[PBEsol] scheelite-type HfSiO4 (001) (I41/a), film thickness 10.5 Å: calculated band gap = 4.60 eV [measured: bulk HfSiO4 (amorphous): band gap = 6.0 eV]
[r2SCAN] GeSiO4 (C2), (001) surface, 6.3 Å film: electron affinity = 4.78 eV